Calculated properties

Q: What does r²SCAN molecular dynamics give for a recoiling P atom in InP (F-43m) (bonded to 4 In, 144-atom cell at 0 K, kicked along [-0.08 -1 -0.75], 33° from pointing at a bonded neighbour, on a line that passes 0.7 Å from the P atom 4.1 Å ahead, one trajectory after a recoil of 15.7 eV)?
A: The distance of the struck atom from its site (at 39.76 fs) is 2.68 Å, the distance of the struck atom from its site (at 57.42 fs) is 3.44 Å, the distance of the struck atom from its site (at 87.62 fs) is 3.99 Å, the distance of the struck atom from its site (at 131.04 fs) is 4.08 Å, the distance of the struck atom from its site (at 193.65 fs) is 4.72 Å and the distance of the struck atom from its site (at 292.79 fs) is 4.70 Å.